Simulation summary

compound & case & method & remark & acid ionization constant (pK_a) at 25 °C \\
\hline
loss of H⁺ from [Te(C$_{6}$H$_{5}$O$_{7}$)(OH)$_{4}$]⁻ to give [TeO(C$_{6}$H$_{5}$O$_{7}$)(OH)$_{3}$]²⁻ in aqueous solution & ligand, in any protonation state: citrate & ωB97M-V/C-PCM//B3LYP-D4 with no outer waters and a literature proton hydration energy & the same calculation in ωB97M-V/SMD missed its lab check & 2.8 \\
loss of H⁺ from [Mn(C$_{6}$H$_{5}$N$_{3}$)(H$_{2}$O)$_{5}$]²⁺ to form [Mn(C$_{6}$H$_{4}$N$_{3}$)(H$_{2}$O)$_{5}$]⁺ in aqueous solution & ligand, in any protonation state: benzotriazole & r2SCAN-D4/SMD//B3LYP-D4 with no outer waters and a literature proton hydration energy & the same calculation in ωB97M-V/SMD missed its lab check; the method's mean absolute error on like measurements is 4.0 log units; a structure keeps a stray imaginary mode & 5.2 \\
dissociation of [Au(C$_{2}$H$_{5}$NO$_{2}$)(OH)(H$_{2}$O)$_{2}$]²⁺ into [Au(C$_{2}$H$_{4}$NO$_{2}$)(OH)(H$_{2}$O)]⁺, H$_{2}$O and H⁺ in water & ligand, in any protonation state: glycinate & DLPNO-CCSD(T)/CBS//B3LYP-D4 plus ωB97M-V/SMD solvation with no outer waters and a literature proton hydration energy & the same calculation in ωB97M-V/SMD missed its lab check; the method's mean absolute error on like measurements is 4.4 log units & -11.2 \\
the aqueous equilibrium [Cr(C2HO4)(H2O)4]²⁺ ⇌ [Cr(C2O4)(H2O)4]⁺ + H⁺ & ligand, in any protonation state: oxalate & r2SCAN-D4/SMD//B3LYP-D4 with 12 explicit outer waters & the same calculation in ωB97M-V/SMD missed its lab check; the method's mean absolute error on like measurements is 2.6 log units & -6.7 \\
dissociation of [Hg(C$_{6}$H$_{5}$N$_{3}$)(H$_{2}$O)$_{5}$]²⁺ into [Hg(C$_{6}$H$_{5}$N$_{3}$)(OH)(H$_{2}$O)]⁺, H⁺ and 3 H$_{2}$O in water & ligand, in any protonation state: benzotriazole & PBE0-D3(BJ)/SMD//B3LYP-D4 with 12 explicit outer waters & the same calculation in ωB97M-V/SMD missed its lab check; the method's mean absolute error on like measurements is 2.2 log units & 1.2 \\
dissociation step [Ce(C$_{2}$H$_{6}$O$_{7}$P$_{2}$)(H$_{2}$O)$_{6}$]⁺ = [Ce(C$_{2}$H$_{5}$O$_{7}$P$_{2}$)(H$_{2}$O)$_{6}$] + H⁺ (aqueous) & ligand, in any protonation state: 1-hydroxyethane-1,1-diphosphonate & LC-ωPBE-D3(BJ)/SMD//B3LYP-D4 with no outer waters and a literature proton hydration energy & the same calculation in ωB97M-V/SMD missed its lab check; the method's mean absolute error on like measurements is 4.1 log units & 4.5 \\
the aqueous equilibrium [Ba(C3H2O4)(H2O)8] ⇌ [Ba(C3H2O4)(OH)(H2O)5]⁻ + 2 H2O + H⁺ & ligand, in any protonation state: malonate & LC-ωPBE-D3(BJ)/SMD//B3LYP-D4 with no outer waters and a literature proton hydration energy & the same calculation in ωB97M-V/SMD missed its lab check; the method's mean absolute error on like measurements is 4.1 log units & 17.7 \\